compound	symmetry	functional	remark	formation energy per atom [eV/atom]
monoclinic Zn5Pd6Fe	C2/m	r²SCAN	-	-0.5
tetragonal ordered ScHf2.5Zr0.5N4	I4/mmm	N12	-	-1.8
monoclinic PtLaGeSi	P21/m	GGA-PBEsol	doubtful: it relaxed to a cell whose proportions differ from the given one's by over 8%	-1.1
AgBO2	C2/c	MACE-MPA-0 (machine-learned potential)	-	-1.6
tetragonal Co4Ca4BC3	I4mm	GGA-PBEsol	-	-0.2
monoclinic Ag7Au3	C2/m	r²SCAN	-	-0.1
monoclinic Zn4Ni2Sc5Y	C2/m	MACE-MPA-0 (machine-learned potential)	-	-0.4
YRuRhSn	F-43m	GGA-PBEsol	-	-0.6
monoclinic NbTiCN	C2/m	r2SCAN+rVV10	-	-1.3
orthorhombic CaSrBa2P2O	Immm	WC	doubtful: it includes the strain energy of another functional's geometry	-1.7
cubic BiGaZn	F-43m	r²SCAN	-	0.1
monoclinic SnCdPSb	Cc	r²SCAN	-	-0.1